| Compound | Space group | Method | Remark | Result |
|---|---|---|---|---|
| Nd3Ag4Sn4 | Immm | r2SCAN meta-GGA | 4f levels left out | bandgap calculated with spin–orbit coupling (SOC) 0.00 eV |
| Li<sub>4</sub>FeSbPo<sub>2</sub>O<sub>12</sub> | P1 | HSE06 hybrid DFT | - | computed E<sub>g</sub> 1.72 eV |